Simulation summary

Q: What does r²SCAN give for neutral Sbᵢ in GeSb₇Zr₄ [No. 6] (24-atom cell)?
A: The electronic density of states near the Fermi level (within about 0.4 eV) is 0.371 states/eV per atom.

Task: estimate the GGA-PBE result for N_O (2-fold site) in AlCuO₄Sn [No. 74] (4.17% N) (remark: doubtful).
Answer: electronic density of states near the Fermi level (within about 0.4 eV) 0.243 states/eV per atom and spin polarization ratio near the Fermi energy -51.95 %

Q: What does optB88-vdW give for Hf substituting for Ti in TiMo [Pm-3m] (1 in 16)?
A: The electronic density of states near the Fermi level (within about 0.4 eV) is 1.481 states/eV per atom.

Task: estimate the optB86b-vdW result for AgCo [No. 187].
Answer: electronic density of states near the Fermi level (within about 0.4 eV) 1.108 states/eV per atom, spin polarization ratio near the Fermi energy -73.71 % and largest atomic spin magnetic moment 1.696 μ_B